{"compound": "HfSiO4", "space_group": "I41/amd", "system": "Na on Si's site", "method": "r²SCAN", "remark": "the spin is unsure", "on-site magnetic moment of Na in the 0 charge state, integrated over the PAW sphere [μ_B]": 0.00, "on-site magnetic moment of Na in the -2 charge state, integrated over the PAW sphere [μ_B]": 0.01}